{"formula": "Sc20Al80 in amorphous form", "case": "melt-quenched, atoms at rest", "xc": "LDA + Kubo-Greenwood on PBEsol geometries", "remark": "the same calculation in r2SCAN missed its lab check on glasses; a learned potential made the glass", "residual resistivity ρ_0 [μΩ·cm]": 92.4}